bare Co(0001) vs. a-SiO₂ (4.1 OH/nm²), initial uptake of HfCl4 after the inhibitor bis(dimethylamino)dimethylsilane (100 Pa; a full layer wherever it stays), partial pressure of the precursor: 10 Pa by transition-state theory on optB88-vdW//r2SCAN+rVV10 (no better than guessing on published processes) (remark: r2SCAN+rVV10 missed its lab check on sticking probabilities; first steps on ideal surfaces, not a film's selectivity; one patch of a glass that a learned potential made; the slab has a lower form; this approach missed its lab check on selectivity; uptake on Co(0001) may be too high; uptake on SiO2 is rough) → log10 of the uptake rate on Co(0001) over that on SiO2 (150 °C) 0.0, log10 of the uptake rate on Co(0001) over that on SiO2 (250 °C) 0.4